First-principles data

Formula & System & Theory & Remark & log10 of the reactive sticking coefficient at 300 °C, neglecting site blocking by the layer \\
\hline
reaction chd* → cyclo[CH2CHCHCHCHCH]* + H* on Mo(110) precovered with 1.1 PhMe per nm² & 1.75 nm² cell, chd: 1,3-cyclohexadiene & harmonic transition-state theory on RPBE//rev-vdW-DF2 & any barrier to entering the layer is left out; may be too fast, as any rise to the separated fragments isn't counted & 0.0 \\
the reaction (CH3)3CNH2* → CH3C(CH2)(CH3)NH2* + H* on Ru(0001) precovered with 4.9 C2H5 per nm² & 1.02 nm² cell & harmonic transition-state theory on optB88-vdW//rev-vdW-DF2 & the same calculation in rev-vdW-DF2 missed its lab check on clean surfaces' barriers; the layer has a lower arrangement that the search missed; the layer rearranges into a higher form than its reference, and a lower one may exist; the search may have missed a lower arrangement of the layer; any barrier to entering the layer is left out; may be too fast, as any rise to the separated fragments isn't counted & -6.0 \\
the reaction IrH(CO)4* → Ir(CO)4* + H* on Ir(111) precovered with 7.8 O per nm² & 1.03 nm² cell & harmonic transition-state theory on RPBE//rev-vdW-DF2 & the layer rearranges into a higher form than its reference, and a lower one may exist; may be too fast, as any rise to the separated fragments isn't counted & -13.7 \\